bixbyite In$_2$O$_3$ (Ia-3), nitrogen substitutional on oxygen adjacent to a nitrogen substitutional on oxygen, charge +2, spin 1, about C2 symmetry, nucleus: In with 6 O at 2.12 to 2.23 Å, 4.83 Å from the atom with the most spin, mean of 2 alike
functional: PBEsol on HSE06 geometries
remark: the isotropic part lacks core polarization
Fermi contact hyperfine parameter a of ¹¹⁵In: 14.6 MHz
¹¹⁵In dipolar hyperfine coupling T (A∥ = A$_{iso}$ + 2T): 0.69 MHz